[DFT-PBE] tetragonal O2 Sn1 [P42/nmc]: computed min. direct gap = 1.077 eV [lab value: O2 Sn1 (P42/mnm): band gap 3.6 eV (bulk)]
[DFT-PBEsol] GeSi2N4 [Pm], +0.75% biaxial strain in the (100) plane: harmonic mean of the directional hole effective masses = 1.150 m₀
[DFT-PBE] monoclinic ordered In1.5Al0.5O3 [Cm], at 4 GPa: lattice parameter a = 12.96 Å, cell length b = 3.289 Å, c-axis lattice parameter = 6.056 Å, crystal density = 6.053 g cm⁻³, mean NN distance = 1.967 Å
[DFT-r2SCAN] tetragonal ordered Sc0.5In0.5N [P4/mmm], -0.5% uniaxial strain along [110]: E_strain = 0.299 meV per atom, axial stress under uniaxial loading (tensile positive) = -1.380 GPa